Simulation summary

1. Al in Fm-3m, cleavage through a sheet of Cu on Al sites in the (111) plane, 3.63 Cu per nm² or 1 per 4 primitive cells of the plane, neutral cell, cut between atomic planes 2.30 Å apart, with Cu in the crystal before cleaving: DFT (r2SCAN) partial charge on copper from Bader analysis -0.78 e, closest Cu-Al contact 2.751 Å, out-of-plane expansion at the sheet -0.12 Å
2. Mo(CH$_3$)Cl$_3$(ads) → MoCl$_3$(ads) + CH$_3$(ads) on Mo(111): harmonic transition-state theory on rev-vdW-DF2 (remark: this method missed its lab check on barriers; only an estimate, as no saddle converged; further bonds break past the saddle) lg(k$_{fwd}$/s⁻¹) at 200 °C 12.9, lg(k$_{fwd}$/s⁻¹) at 300 °C 12.9, lg(k$_{fwd}$/s⁻¹) at 400 °C 12.9, log10 of the reverse rate constant in s⁻¹ at 300 °C, per site at unit coverages 7.5
3. gas-phase dissociative ionization e⁻ + HfCl2(OEt) → HfCl(OEt)⁺ + Cl + 2 e⁻: PBE0-D3(BJ)//ωB97X-D3(BJ) (remark: not checked against measurements) thermochemical threshold E$_{th}$(0 K) 11.82 eV
4. random bcc Mo0.833Re0.167 alloy: DFT (r2SCAN) ⟨q$_{Bader}$(Mo)⟩ 0.13 e, ⟨q$_{Bader}$(Re)⟩ -0.67 e
5. gas-phase dissociative ionization e⁻ + VCp2 → VCp + Cp⁺ + 2 e⁻: r2SCAN-D4//ωB97X-D3(BJ) (remark: not checked against measurements) thermochemical threshold E$_{th}$(0 K) 13.17 eV
6. calcium-substituted zincblende Al$_{0.67}$Sc$_{0.33}$N with a cation-site dopant fraction of 12.5% balanced by vacancies at 4.17% of the nitrogen positions, σ = 0, single SQS configuration, Al$_{26}$Sc$_{16}$Ca$_6$N$_{46}$: DFT (r2SCAN) (remark: not checked against measurements) a-axis lattice constant 4.643 Å
7. H-passivated Ge(100)-2×1 with each dimer atom bonded to one H, inhibitor layer of (dimethylamino)trimethylsilane (bound by SiMe3(NMe2) + H* → SiC3H9* + C2H7N), supercell area of 1.28 nm²: ωB97M-V//r2SCAN+rVV10 (remark: r2SCAN+rVV10 missed its lab check on layers' densities and losses; the full layer is unfavourable at 200 °C and 100 Pa; this layer may not form) reaction energy per added molecule from 2.3 to 3.1 per nm² 0.33 eV, reaction energy per added molecule from 3.1 to 3.9 per nm² 2.46 eV
8. clean ruthenium (0001) surface, reaction Ru(EtCp)2 → C14H17Ru* + H* (by C-H scission; Ru(EtCp)2 = bis(ethylcyclopentadienyl)ruthenium) at a full inhibitor layer of diethyl sulfide (bound by Et2S → C2H5S* + C2H5*; 2.5 per nm²), 1.57 nm² supercell, gas pressure 10 Pa: transition-state theory on rev-vdW-DF2//r2SCAN+rVV10 (remark: not checked against measurements; an unconfirmed saddle; assumes that the H is carried off; the inhibitors move aside, over an unknown barrier; with estimated vibrations) log10 of net reaction events per site per second at 150 °C, disregarding competing reactions -8.9, log10 of net reaction events per site per second at 250 °C, disregarding competing reactions -7.5, log10 of net reaction events per site per second at 350 °C, disregarding competing reactions -6.5
9. Si(100)-(2×1), with one NH2 and one H on each dimer, and every NH2 on the same side of the row, recoil ejection of H from the surface, outward normal impulse on an outermost hydrogen atom bound to 1 surface nitrogen atom, recoil energy 5.447 eV, one trajectory in a 1.18 nm² simulation cell at 0 K: r2SCAN molecular dynamics spin moment inside the atomic spheres of the hydrogen at 1.76 fs 0.00 μ_B, spin moment inside the atomic spheres of the hydrogen at 4.1 fs 0.00 μ_B, spin moment inside the atomic spheres of the hydrogen at 8.45 fs 0.33 μ_B, spin moment inside the atomic spheres of the hydrogen at 14.72 fs 0.37 μ_B, spin moment inside the atomic spheres of the hydrogen at 21.06 fs 0.38 μ_B
10. bare amorphous InGaZnO4, C atom (in C6H15InN; bonded to 2 H, N and C) of reacted (3-dimethylaminopropyl)dimethylindium (split into C6H15InN (on O) and CH3 (on In)), coverage 0.86 per nm²: r2SCAN ΔSCF on r2SCAN+rVV10 geometries (remark: its lab check passed, but had no case like this; one small patch, and a learned potential made the glass; other products may be lower) C 1s core-electron binding energy (CEBE) from the adsorbate-free substrate's vacuum level on a scale anchored to one measured line 291.44 eV
11. dissociation step C2(a) → 2 C(a) on TiN(100) with an outermost layer of N and Ti atoms: RPBE//rev-vdW-DF2 (remark: not checked against measurements) surface reaction energy ΔE, each adsorbate in its own cell 1.40 eV
12. amorphous mixed oxide of indium, gallium and zinc in the atomic proportions 3:1:1, O atom (neighbours Zn at 1.95 Å (which has 4 O), In at 2.08 Å (4 O), In at 2.20 Å (6 O), Zn at 2.22 Å (5 O); 2.69 Å from the defect) at an O vacancy holding one H (charge +1; as H on metal; the missing O was bonded to 1 In and 3 Zn; nearest metals In at 2.0 Å, Zn at 2.1 Å, Zn at 2.2 Å, Zn at 2.7 Å and Zn at 3.2 Å): LAK ΔSCF on r2SCAN geometries (remark: not checked against measurements; a learned potential made the glass; without the cell's charged background, about 0.2 eV higher per unit of positive charge) O 1s XPS binding energy shift vs. the mean over O atoms in the defect-free film 0.06 eV